Calculations on K2Ni3F9 (Cmmm, no. 65) with r2SCAN+U yield an average volume per atom of 13 Å^3/atom. Calculations on PbAlF5 (Cmmm, no. 65) with r2SCAN+rVV10 yield a calculated E_g^dir of 5.83 eV.